Simulation summary

r2SCAN+U run on MnTa2O6 (manganese tantalate) in P42/mnm finished: ab-plane hole mass = 4.3 m0, c-axis hole mass m_h,c = 5.2 m0